formula & symmetry & theory & total magnetic moment per atom [μB/atom] \\
\hline
Zr3Te2 & I4/mmm & r2SCAN & 0.0 \\